| Crystal | Symmetry | System | Method | Surface relaxation Δz of the outer S atoms (relative to the slab center, outward positive) [Å] |
|---|---|---|---|---|
| Ag2In2SiS6 | Cc, no. 9 | (0 1 0) face, terminated by S (out of SiS4) over SiS3 (out of SiS4) and Ag | r2SCAN | 0.04 |